Computed values

transition-state theory on r²SCAN+rVV10 (no better than guessing on published processes) predicts that the initial uptake of bis(ethylbenzene)molybdenum after the inhibitor ethanol (100 Pa; a layer with a one-molecule gap in each cell wherever it stays) on clean Mo(110) compared with amorphous SiO2 with an OH density of 4.1 nm⁻² (P_prec = 10 Pa) (remark: this method missed its lab check on sticking probabilities; first steps on ideal surfaces, not a film's selectivity; one patch of a glass that a learned potential made; the limits are for a further step that takes 1 s or no time; the slab has a lower form; this approach missed its lab check on selectivity; uptake on Mo(110) is rough; uptake on SiO2 is rough) has a lower limit of log10 of the uptake rate on Mo(110) over that on SiO2 (150 °C) of 0.0, a lower limit of log10 of the uptake rate on Mo(110) over that on SiO2 (250 °C) of -0.1, a lower limit of log10 of the uptake rate on Mo(110) over that on SiO2 (350 °C) of -0.1, a upper limit of log10 of the uptake rate on Mo(110) over that on SiO2 (150 °C) of 1.5, a upper limit of log10 of the uptake rate on Mo(110) over that on SiO2 (250 °C) of 3.8 and a upper limit of log10 of the uptake rate on Mo(110) over that on SiO2 (350 °C) of 5.4.